Simulation summary

* gas-phase dissociation Sn(hmds)(OH)⁻ → Sn(hmds)⁻ + OH, hmds: bis(trimethylsilyl)amido: ωB97M-V//ωB97X-D3(BJ) (remark: not checked against measurements) 0 K dissociation energy 3.82 eV